BaAgSb (P-6m2, No. 187) / r²SCAN+rVV10 / energy above hull (E_hull) 11 meV atom⁻¹ / cohesive energy per atom 3.64 eV atom⁻¹ / volumetric mass density 6.50 g/cm³ / formation energy per atom including spin-orbit coupling -0.915 eV atom⁻¹
K4MgPu3O12 (Im-3m, No. 229) / r²SCAN+U / VBM offset between the two spin channels 1.02 eV / fully spin-polarised energy range at the bottom of the conduction band 1.11 eV
Li2TlAsBr6 (R-3, No. 148) / r²SCAN shifted to the HSE06 gap with spin–orbit coupling / index of refraction at 589 nm for light polarized perpendicular to the c-axis 2.34 / nc(589 nm) 2.39
RbMnI2Br (I4cm, No. 108) / DFT-HSE06 / calculated minimum direct energy gap 3.75 eV / calculated electronic band gap Eg with SOC included 3.44 eV
ZrSnCl6 (R-3, No. 148) / r²SCAN+rVV10 shifted to the HSE06 gap / index of refraction at 589 nm for light polarized perpendicular to the c-axis 2.23 / nc(589 nm) 2.27
Ag8InAl2 (P-1, No. 2) / DFT-r2SCAN / Ag 4d projected DOS at the Fermi level (states/eV per Ag atom) 0.044 / In 5s projected DOS at the Fermi level (states/eV per In atom) 0.069 / In 5p projected DOS at the Fermi level (states/eV per In atom) 0.44 / Al 3p projected DOS at the Fermi level (states/eV per Al atom) 0.49
CaPtZn11 (C2/m) / DFT-r2SCAN / unscreened intraband plasma energy 5.49 eV / smallest principal Drude plasma energy ħω_p 4.75 eV / energy of the lowest plasmon mode 12.31 eV / −Re(ε)/Im(ε) at a wavelength of 633 nm 0.76 / absorptance averaged over the solar spectrum in the opaque limit 26 % / visible light transmittance of a 10 nm film 22 %
TlBi2CuS4 (Cmcm, No. 63) / r²SCAN+rVV10 / Cu–S nearest-neighbor distance 2.30 Å / Bi–S nearest-neighbor distance 2.79 Å / Tl–S nearest-neighbor distance 3.15 Å
PuNb2O8 (C2/m, No. 12) / r²SCAN+U / principal component of the electric field gradient at the niobium site -6.81 ×10²¹ V/m² / EFG asymmetry parameter η at the Nb site 0.96 / absolute value of eQV_zz/h at the niobium nucleus 52.7 MHz / highest ν_NQR(Nb) 8.10 MHz
Rb2KSbF6 (R3, No. 146) / DFT-r2SCAN / absolute value of eQV_zz/h at the antimony nucleus 247 MHz / highest ν_NQR(Sb) 74.1 MHz
Sc3MnC3 (Cmcm, No. 63) / DFT-r2SCAN / resistivity–mean free path product along the worst axis 36.0 ×10⁻¹⁶ Ω m²
NiGa2Cl8 (C2/c, No. 15) / r²SCAN+U+rVV10 / Ga–Cl nearest-neighbor distance 2.13 Å / Ni–Cl nearest-neighbor distance 2.41 Å